DFT results

Q: What does DFT-LDA give for a substitutional tin impurity at the carbon site in Si₄CGe₃ in Pmm2 (1 in 4) (remark: doubtful: it includes the strain energy of another functional's geometry)?
A: The substitution energy is -0.7 eV.

Q: What does GAM give for the neutral lithium vacancy in Ca₃Li₄Si₂N₆ in C2/m (30-atom cell, from the pure elements) (remark: doubtful: it includes the strain energy of another functional's geometry)?
A: The formation energy is 1.5 eV.